First-principles data

Q: What does HSE06+D3(BJ) give for Pt₂S₂SeTe in Pm, No. 6?
A: The calculated band gap is 0.00 eV.

Q: What does evGW0@r²SCAN give for Sc₂Te₂Se in Cc, No. 9?
A: The calculated band gap is 1.69 eV.

Task: estimate the HSE06 result for MgCdSn2P4 in I-4.
Answer: calculated band gap 1.69 eV

Q: What does HISS give for Ti₃ReCo₂ in P4/mmm, No. 123?
A: The calculated band gap is 0.00 eV.

Q: What does HISS give for HfPd₂Mg in P6₃/mmc, No. 194?
A: The calculated band gap is 0.00 eV.

Task: estimate the vdW-DF-cx result for SnPb₅SiC in I4̄, No. 82.
Answer: calculated band gap 0.00 eV

Task: estimate the PBEsol result for SnF₂Cl₂ in P2/c, No. 13 (at 4.5 GPa).
Answer: calculated band gap 2.07 eV

Q: What does r2SCAN give for MgTiIr₂ in Fm3̄m, No. 225?
A: The calculated band gap is 0.15 eV.